{"compound": "Nb4SiC3 MAX phase", "method": "DFT-r2SCAN", "surface energy γ of the lowest-energy face in its most stable termination [J m⁻²]": 1.99, "Φ (lowest-energy face, lowest-energy termination) [eV]": 3.79}
{"compound": "WTi4C5", "space_group": "R-3m, no. 166", "method": "DFT-r2SCAN", "surface energy γ of the lowest-energy face in its most stable termination [J m⁻²]": 1.62, "Φ (lowest-energy face, lowest-energy termination) [eV]": 4.07}
{"compound": "Sn3Zr5C", "space_group": "P6_3/mcm, no. 193", "method": "DFT-PBEsol", "surface energy γ of the lowest-energy face in its most stable termination [J m⁻²]": 1.51, "Φ (lowest-energy face, lowest-energy termination) [eV]": 4.32}
{"compound": "MgSc3C4", "space_group": "Immm, no. 71", "method": "DFT-r2SCAN", "surface energy γ of the lowest-energy face in its most stable termination [J m⁻²]": 1.43, "Φ (lowest-energy face, lowest-energy termination) [eV]": 3.41}
{"compound": "Ga2CuPdLa", "space_group": "P4/nmm, no. 129", "method": "DFT-r2SCAN", "surface energy γ of the lowest-energy face in its most stable termination [J m⁻²]": 0.99}
{"compound": "Hf4C3", "space_group": "R-3m, no. 166", "method": "DFT-r2SCAN", "surface energy γ of the lowest-energy face in its most stable termination [J m⁻²]": 1.88, "Φ (lowest-energy face, lowest-energy termination) [eV]": 4.79}
{"compound": "ordered GdMg1.5Cd0.5", "space_group": "P6_3/mmc, no. 194", "method": "DFT-r2SCAN", "surface energy γ of the lowest-energy face in its most stable termination [J m⁻²]": 0.87}
{"compound": "AlZnGdGe2", "space_group": "P3m1, no. 156", "method": "r²SCAN+rVV10", "surface energy γ of the lowest-energy face in its most stable termination [J m⁻²]": 1.23, "Φ (lowest-energy face, lowest-energy termination) [eV]": 4.17}